formula; space group; case; method; remark; result
SiC(100) surface; Pmma; d_slab = 7.5 Å; PBEsol; -; density of electronic states g(E) within roughly 0.2 eV on either side of the Fermi level 0.284 states/eV per atom
L10 NiZn(110) surface; -; d_slab = 5.7 Å; r2SCAN; -; density of electronic states g(E) within roughly 0.2 eV on either side of the Fermi level 0.495 states/eV per atom
ordered NiGe0.5Si0.5; Pmc2_1; -; LDA; -; density of electronic states g(E) within roughly 0.2 eV on either side of the Fermi level 0.302 states/eV per atom
B2 CoFe(110) surface; -; d_slab = 9.9 Å; PBE; -; "density of electronic states g(E) within roughly 0.2 eV on either side of the Fermi level 0.644 states/eV per atom; spin polarisation in the vicinity of the Fermi level -56.82 %; largest local magnetic moment (spin contribution) 2.827 Bohr magnetons"
TiTaCN(11-20) surface; R3m; d_slab = 6.1 Å; PBE; -; density of electronic states g(E) within roughly 0.2 eV on either side of the Fermi level 0.414 states/eV per atom
NbWSi4(100) surface; C2/m; d_slab = 4.0 Å; PBE; -; density of electronic states g(E) within roughly 0.2 eV on either side of the Fermi level 0.871 states/eV per atom
Nb2Cr2CN; P4mm; -; PBE; -; density of electronic states g(E) within roughly 0.2 eV on either side of the Fermi level 0.435 states/eV per atom
bcc Fe(110) surface; -; d_slab = 6.0 Å; BLYP; -; "density of electronic states g(E) within roughly 0.2 eV on either side of the Fermi level 1.066 states/eV per atom; spin polarisation in the vicinity of the Fermi level -66.25 %; largest local magnetic moment (spin contribution) 2.769 Bohr magnetons"
RuNi3; Pmmn; -; PBE; -; density of electronic states g(E) within roughly 0.2 eV on either side of the Fermi level 1.779 states/eV per atom
Zn2Al3(001) surface; Immm; d_slab = 7.1 Å; optB88-vdW; -; density of electronic states g(E) within roughly 0.2 eV on either side of the Fermi level 0.486 states/eV per atom
ordered Zr0.5Ti0.5Si; Pmn2_1; -; PBEsol; -; density of electronic states g(E) within roughly 0.2 eV on either side of the Fermi level 0.290 states/eV per atom
AuTlSe2; I-4m2; -; PBEsol; -; "density of electronic states g(E) within roughly 0.2 eV on either side of the Fermi level 0.701 states/eV per atom; mean carrier speed at the Fermi energy 4.351 10⁵ m/s"
SnCuO2; P4mm; sheet, 4 layers; rVV10; doubtful; density of electronic states g(E) within roughly 0.2 eV on either side of the Fermi level 0.323 states/eV per atom
HfZrTiN3; P3m1; (11-20) surface, 6.3 Å film; optB88-vdW; -; density of electronic states g(E) within roughly 0.2 eV on either side of the Fermi level 0.512 states/eV per atom
Zr2NbN3(010) surface; Immm; d_slab = 4.5 Å; PBEsol; doubtful; density of electronic states g(E) within roughly 0.2 eV on either side of the Fermi level 0.474 states/eV per atom
HfTa2C3(10-10) surface; P-3m1; d_slab = 8.3 Å; r2SCAN; -; density of electronic states g(E) within roughly 0.2 eV on either side of the Fermi level 0.305 states/eV per atom
Si2CGe; R3m; -; r2SCAN; -; "density of electronic states g(E) within roughly 0.2 eV on either side of the Fermi level 0.209 states/eV per atom; mean carrier speed at the Fermi energy 8.604 10⁵ m/s"
hcp Tc; P63/mmc; -; PBEsol; -; density of electronic states g(E) within roughly 0.2 eV on either side of the Fermi level 0.971 states/eV per atom
PtSn4; Ccce; (001) surface, 12.8 Å film; r2SCAN; -; density of electronic states g(E) within roughly 0.2 eV on either side of the Fermi level 0.428 states/eV per atom
PdNiGeSi; Pmn21; (010) surface, 5.7 Å film; r2SCAN; -; density of electronic states g(E) within roughly 0.2 eV on either side of the Fermi level 0.479 states/eV per atom
Co2ZnSn(110) surface; P4/mmm; d_slab = 6.4 Å; RPBE; -; density of electronic states g(E) within roughly 0.2 eV on either side of the Fermi level 1.041 states/eV per atom
Hf3Zr2TiN6(100) surface; C2/m; d_slab = 4.7 Å; PBEsol; -; density of electronic states g(E) within roughly 0.2 eV on either side of the Fermi level 0.626 states/eV per atom
NiCu(11-20) surface; P-6m2; d_slab = 7.4 Å; PBEsol; -; density of electronic states g(E) within roughly 0.2 eV on either side of the Fermi level 0.990 states/eV per atom
GeSb2Te4(10-11) surface; R-3m; d_slab = 7.3 Å; PBEsol; -; density of electronic states g(E) within roughly 0.2 eV on either side of the Fermi level 0.660 states/eV per atom
AgCdSb3; I4mm; two-dimensional (2D) nanosheet, layer count 2; r²SCAN+SOC; -; density of electronic states g(E) within roughly 0.2 eV on either side of the Fermi level 0.391 states/eV per atom
MoFe2B4; Immm; -; BLYP; -; "density of electronic states g(E) within roughly 0.2 eV on either side of the Fermi level 0.535 states/eV per atom; spin polarisation in the vicinity of the Fermi level -63.22 %; largest local magnetic moment (spin contribution) 0.703 Bohr magnetons"
WC-type NbN; -; -; rev-vdW-DF2; -; density of electronic states g(E) within roughly 0.2 eV on either side of the Fermi level 0.115 states/eV per atom
Re3Co; -; (10-10) thin film, ≈9 Å thick, Re → W substitution at the outermost Re sites; WC; -; density of electronic states g(E) within roughly 0.2 eV on either side of the Fermi level 1.095 states/eV per atom
NbWO4; Cmmm; (100) surface, 3.5 Å film; LDA; -; density of electronic states g(E) within roughly 0.2 eV on either side of the Fermi level 0.588 states/eV per atom
CaBi2; -; (001) film, about 9 Å thick, with La for the outermost Ca; LDA (VWN); doubtful; density of electronic states g(E) within roughly 0.2 eV on either side of the Fermi level 0.549 states/eV per atom
MoReS4; Pm; two-dimensional (2D) nanosheet, layer count 3; r²SCAN+SOC; -; density of electronic states g(E) within roughly 0.2 eV on either side of the Fermi level 0.452 states/eV per atom
hexagonal close-packed Li(0001) surface; -; d_slab = 5.0 Å; revPBE; -; density of electronic states g(E) within roughly 0.2 eV on either side of the Fermi level 0.509 states/eV per atom